First-principles data

Formula & Symmetry & Method & Lowest optical phonon at the zone centre (negative if imaginary) [cm⁻¹] \\
\hline
CaLaIn4 & Imm2 & HISS & 37.08 \\